1. (V_O + H) complex near the SiO2/Si0.75Ge0.25(001) interface with Si0.75Ge0.25 coherently strained to Si, a-SiO2 side of interface 1, d = 1.8 Å: r2SCAN (remark: one site in one model; its depth differs with its charge; not checked against measurements) ΔE_rxn for passivation at EF = (EC + EV)/2 of Si0.75Ge0.25 (molecular H2 reservoir, negative = exothermic) 0.59 eV